| Crystal | Space group | Case | Theory | Remark | Result |
|---|---|---|---|---|---|
| S-site Cl in free-standing 1T-HfS2 single layer | - | - | rev-vdW-DF2 | a shallow level, mostly set by the cell's size; depends on the cell's size; such values missed their lab check | transition level above valence band (+1/0) 1.00 eV; transition level below conduction band (+1/0) 0.23 eV; transition level relative to the vacuum level (+1/0) -5.52 eV |
| dysprosium sesquioxide | #206 | Zr_Dy defect, 8a site, CN = 6 (O), d_avg = 2.28 Å | HSE06 hybrid DFT | a lower state may be missing; a charge may not be stable; a further charge may be stable; this method missed its lab check | lowest stable charge -1 e |
| CrB-type HfAl | Cmcm | r2SCAN structure, axes a < c < b | HSE06 hybrid DFT | - | ballistic conductance per area (across the (111) plane) 0.723 ×10¹⁵ S/m² |
| an adatom of Cl on free-standing monolayer 2H-MoTe2 | - | - | rev-vdW-DF2 | not checked against measurements | formation energy when neutral (from Cl2 gas) -0.08 eV |
| H2O2 on unpassivated amorphous InGaZnO4 | - | molecular adsorption, coverage 0.86 nm⁻² | r2SCAN+rVV10 | not checked against measurements; one small patch, and a learned potential made the glass; at best metastable, as a reacted form is lower in r2SCAN+rVV10 | adsorption energy (negative if bound) -1.45 eV |
| GaN (wurtzite), In content 33.3% of cation sites | - | (0001)-oriented film at +2% biaxial strain, single Ga32In16N48 special quasirandom structure, lowest unconstrained polarization-switching path found for 48 formula units | HSE06 on r2SCAN+rVV10 geometries | - | computed band gap (at the transition state) 1.85 eV |
| hydroxylated (-111) surface of monoclinic HfO2 with 2.3 terminal OH/nm² and 2.3 bridging OH/nm² | - | band of the O-H stretch of OH bonded to two Hf (one mode per cell) at the reacting site before the step O-H* + O-HfCl3* → (O)2HfCl2* + HCl (earlier: HfCl4 binds at O-H and loses Cl as HCl), cell area 1.3 nm² | DFT (PBEsol) | not checked against measurements | infrared intensity (per cell, field normal to the surface) 0.3 km/mol |
| sinoite (disilicon dinitride oxide) | - | B_O defect, using elemental reference phases for the atomic chemical potentials | HSE06 hybrid DFT | not checked against measurements | formation energy with Fermi level in mid gap 8.90 eV; most stable charge with Fermi level in mid gap 0.00 e; formation energy with Fermi level at valence band top (charge +3) 4.48 eV; formation energy with Fermi level at valence band top (charge +1) 6.38 eV; formation energy with Fermi level at valence band top (charge 0) 8.90 eV; formation energy with Fermi level at valence band top (charge -1) 12.58 eV |
| Fe-doped tetragonal (P42/nmc) HfO2 with Fe on 12.5% of cation sites and compensating vacancies on 3.12% of O sites | - | no applied stress, one SQS realization with cell contents Hf28Fe4O62 | HSE06 on r2SCAN+rVV10 geometries | not checked against measurements; the tetragonal cell is distorted, and is tetragonal only on average | highest filled level relative to the polar Pca21 phase's (aligned at the anions) 0.02 eV; lowest empty level relative to the polar Pca21 phase's (aligned at the anions) 0.03 eV |
| amorphous Ga2O3 | - | Ga atom (bonded to 5 O; 3.26 Å from the defect) at interstitial H (charge +1; as a hydroxyl; nearest metals Ga at 2.3 Å, Ga at 2.4 Å, Ga at 2.5 Å, Ga at 2.7 Å and Ga at 3.1 Å) | r2SCAN meta-GGA | not checked against measurements; a learned potential made the glass; without the cell's charged background, about 0.2 eV higher per unit of positive charge; with the core hole its sign may differ | initial-state Ga 1s binding-energy shift (relative to its element's mean in the defect-free film) -0.22 eV; initial-state Ga 1s binding-energy shift (relative to the same atom without the defect) 0.06 eV |
| isolated neutral Zr–Ba diatomic system | - | lowest-lying state found, measured from the free-atom dissociation limit | scalar-relativistic ωB97M-V | not checked against measurements | interaction energy (2.4 Å apart) 0.159 eV; interaction energy (2.6 Å apart) -0.187 eV |
| anatase titanium(IV) oxide | - | Cu_Ti defect, charge +1, spin 2, about Cs symmetry, nucleus: O with 3 Ti at 1.90 to 2.04 Å, 3.87 Å from the atom with the most spin, mean of 2 alike | PBEsol on HSE06 geometries | a lower, rearranged state exists | isotropic ¹⁷O hyperfine coupling a -2.11 MHz; axial ¹⁷O hyperfine coupling b (A∥ = a + 2b) -2.93 MHz; quadrupole coupling eQVzz/h of ¹⁷O 1.16 MHz; net spin on the atom (in its Voronoi cell) 0.085 electrons |
| single Ti atom adsorbed on clean RuO2(110) | - | including reactive configurations with the surface | r2SCAN+rVV10 | this method missed its lab check; it reacts with the surface, and a lower structure may well be missing; the slab's magnetism may be an artefact | binding energy against the free atom (positive if bound) 7.74 eV |
| decomposition of surface-bound MoO2I2 to surface-bound MoO2I and iodine adatom on Mo(321) | - | - | r2SCAN+rVV10//rev-vdW-DF2 | this method puts whole depositions too far uphill | reaction energy (each species adsorbed separately) -0.22 eV |
| polar orthorhombic HfO2 (space group 29) with a cation-site Ce fraction of 6.25% | - | biaxially strained (+3%) (111) film, one Hf30Ce2O64 special quasi-random supercell, monodomain state, direction 1 the long axis and direction 3 the polar axis, with P measured from fluorite | DFT (PBEsol) | not checked against measurements; functionals disagree widely | piezoelectric constant e33 -1.83 C/m² |
| bare Ir(111) | - | surface Ir atom (bonded to 9 Ir, and to N of the adsorbate; level with the adsorbate-free surface's top heavy atom) beside intact adsorbed pyrrole, coverage 0.98 per nm² | RPBE ΔSCF on r2SCAN+rVV10 geometries | its lab check passed, but had no case like this | core-level Ir 4f7/2 binding energy (from the Fermi level, calibrated to one measured line) 60.65 eV; core-level Ir 4f7/2 binding-energy shift (relative to the substrate's own line) -0.16 eV |
| (010)-oriented YF3 surface | - | reaction Y* + 3 F* + Hhfac(g) → Y vacancy + YF2(hfac)(g) + HF(g) at a top Y atom (originally bonded to 8 F), 1.66 nm² surface cell | r2SCAN+rVV10 | this method missed its lab check on which materials etch | overall reaction energy per atom removed 5.75 eV |
| one Cr atom on free-standing pristine monolayer 1H-MoS2 | - | - | RPBE on r2SCAN+rVV10 geometries | not checked against measurements; assumes that the spin changes freely | barrier to pass through the sheet from where it lands 2.63 eV |
| reaction Sc(N(CH3)2)3* → Sc(N(CH3)2)2* + N(CH3)2* on Al/Sc-terminated Al3Sc(111) | - | - | optB88-vdW//rev-vdW-DF2 | the same calculation in rev-vdW-DF2 missed its lab check | activation barrier from the adsorbed reactant 0.82 eV; energy of the transition state relative to the gas-phase reactant -2.11 eV |
| Σ9 (221)[1-10] STGB in fcc Rh | - | - | RPBE | the same calculation in r2SCAN missed its lab check | grain boundary energy 1.069 J/m² |
| monoclinic P21/c Hf0.5Zr0.5O2 co-doped with Ga (12.5%) and Nb (12.5%) on the cation sublattice | - | no applied stress, one SQS realization with cell contents Hf12Zr12Ga4Nb4O64 | r2SCAN+rVV10 | - | density 7.511 g/cm³; effective polar phonon frequency 334 cm-1 |
| amorphous In-Ga-Zn oxide (In:Ga:Zn = 1:3:2) | - | Ga atom (bonded to 4 O; 3.51 Å from the defect) at an O vacancy holding two H (charge +2; as one H on metal and a hydroxyl; the missing O was bonded to 2 In and 1 Ga; nearest metals Ga at 1.9 Å, In at 2.1 Å, In at 2.2 Å, Ga at 3.2 Å and Ga at 3.2 Å) | r2SCAN meta-GGA | not checked against measurements; a learned potential made the glass; without the cell's charged background, about 0.2 eV higher per unit of positive charge; with the core hole its sign may differ | initial-state Ga 1s binding-energy shift (relative to its element's mean in the defect-free film) 0.16 eV; initial-state Ga 1s binding-energy shift (relative to the same atom without the defect) 0.14 eV |
| titanium trialuminide | #139 | Co_Al defect, Al 4d site, D0_22 structure | PBEsol + defect scattering theory | not checked against measurements; it's magnetic in only some functionals | residual resistivity in the dilute limit (averaged over directions) 38.3 μΩ cm per at.% |
| cobalt at the Σ9 (221)[1-10] symmetric tilt grain boundary in fcc copper | - | solute coverage of one atom per 0.77 nm² | RPBE | only its sign in r2SCAN was checked against measurements | Rice-Wang change in the work of separation per solute atom (negative if embrittling) (solute at its most stable site on either fracture surface) 0.04 eV |
| intermediate of the gas-phase ligand exchange Ru(EtCp)(dmpd) + AlH3 → RuH(dmpd) + AlH2(EtCp) | - | singlet, with both the old and the new bonds; dmpd: 2,4-dimethylpentadienyl | PBE0-D3(BJ)//ωB97X-D3(BJ) | not checked against measurements | enthalpy at 298 K relative to the separated reactants -64.2 kJ/mol |
| amorphous indium zinc oxide with an atomic In:Zn ratio of 1:3 | - | O atom (bonded to 4 Zn at 1.90 to 2.06 Å), defect-free, melt-quenched sample 3 | r2SCAN meta-GGA | such values missed their lab check; a learned potential made the glass | quadrupole coupling C_Q of ¹⁷O -2.45 MHz; field-gradient asymmetry η 0.78 |
| gas-phase dissociation MoF5(NHMe) → MoF4(NHMe) + F | - | - | ωB97M-V//ωB97X-D3(BJ) | not checked against measurements | bond dissociation energy at 0 K 3.11 eV |
| interstitial F in amorphous In-Ga oxide (In:Ga = 1:2) | - | at a site where it rests at charge -1 as a fluoride ion, with F bonded to Ga at 1.95 Å, In at 2.11 Å, Fermi level at the conduction band minimum, against ½F2 | HSE06 hybrid DFT | a learned potential made the glass; not checked against measurements; one site in one model | formation energy (charge -1) -3.63 eV |
| amorphous oxide with a metal composition of In:Ga:Zn = 10:1:1 | - | O atom (bonded to 4 In at 2.16 to 2.22 Å), defect-free, melt-quenched sample 4 | r2SCAN with semicore states | such values missed their lab check; a learned potential made the glass | quadrupole coupling C_Q of ¹⁷O 2.38 MHz |
| a-Si3N4 with 4.3 NH2/nm² and 4.3 NH/nm² | - | reaction Ru(dmbd)(CO)3 → Ru(dmbd)(CO)2* + CO (Ru(dmbd)(CO)3 = tricarbonyl(2,3-dimethylbutadiene)ruthenium) at a full inhibitor layer of acetic acid (bound by AcOH + NH2* → C2H3O2* + NH3; 4.3 per nm²), less one molecule per cell,, 1.16 nm² supercell | HSE06-D3(BJ)//r2SCAN+rVV10 | not checked against measurements; its edge-sharing tetrahedra may be unusually reactive; one patch of a glass that a learned potential made; the separated products may be too high; the slab has a lower form | reaction energy (from the separated reactants to the separated products) 0.66 eV |
| gaseous MoCl2Br⁻ | - | anion of: bromodichloromolybdenum | ωB97M-V//ωB97X-D3(BJ) | - | ground-state spin multiplicity 5 |
| one Cl2 molecule on free-standing monolayer h-BN with a ten-atom hole (two fused rings) whose 8 rim atoms each carry one H | - | the relaxed defect's two sides differ, and one is called the upper | RPBE-D3(0) on r2SCAN+rVV10 geometries | r2SCAN+rVV10 missed its lab check on the few such cases measured; the molecule can also react with the sheet; partly strain, at r2SCAN+rVV10's lattice constant | barrier to pass through the sheet from its physisorption well on the upper side 0.20 eV; barrier from its well within the opening to the highest point of its way through 0.104 eV |